| compound | space group | case | method | phonon-limited resistivity at 77 K from the Ziman formula (r2SCAN, including any spin-orbit correction) [micro-ohm cm] |
|---|---|---|---|---|
| HfTiN2 | P63/mmc | spin-orbit: if heavy | the Boltzmann equation for a metal (r2SCAN, scaled by Ziman's formula, with PBEsol's spin-orbit correction) | 4.24 |
| Sc3Hf2Pb3 | P63/mcm | - | the Boltzmann equation for a metal (r2SCAN, scaled by Ziman's formula, with PBEsol's spin-orbit correction) | 10.33 |